Y3NbAl8 (R3m) | r2SCAN meta-GGA | B_0: 98 GPa